First-principles data

Task: estimate the hybrid DFT (HSE06) result for MnFe2Al (I4/mmm).
Answer: largest atomic spin magnetic moment 3.198 μB

Q: What does DFT-PBEsol give for CsAu3NI (P3m1)?
A: The atomic volume is 31.3 A^3/atom.